Simulation summary

According to r2SCAN+rVV10, Y2CeRb3Te6 (C2/m) has a magnetic polarization J of 0.026 T.

At the r2SCAN+U level, Pu3Ba4LiO12 (C2/m) shows a magnetic polarization J of 0.11 T.

According to r2SCAN+U, Li3MnO4 (lithium manganate(V)) (Pmn2_1) has a magnetic polarization J of 0.28 T.

At the r2SCAN level, In2Y5O (Pnma) shows a magnetic polarization J of 0.058 T and a spin polarization at the Fermi level of 0.0 %.

According to r2SCAN+U, TiSrCsF6 (Imma) has a magnetic polarization J of 0.072 T.

According to r2SCAN+rVV10, K4Cu3Br10 (I4/mmm) has a magnetic polarization J of 0.011 T and a spin polarization at the Fermi level of -15 %.

According to r2SCAN, Ti2Fe3Si (P63/mmc) has a magnetic polarization J of 0.61 T and a spin polarization at the Fermi level of 34 %.

According to r2SCAN, ScZr3Mn8 (Cm) has a magnetic polarization J of 0.27 T and a spin polarization at the Fermi level of 27 %.

According to r2SCAN+U, Rb3Ba2UO6 (C2/m) has a magnetic polarization J of 0.047 T.

According to r2SCAN, Sn3CuTi5 (P6_3/mcm) has a magnetic polarization J of 0.17 T and a spin polarization at the Fermi level of -9 %.

At the r2SCAN+rVV10 level, Np3PaRb4S8 (R-3m) shows a magnetic polarization J of 0.36 T and a spin polarization at the Fermi level of 100 %.

According to r2SCAN, ScCs2Te3O12 (R-3m) has a magnetic polarization J of 0.042 T and a spin polarization at the Fermi level of -99 %.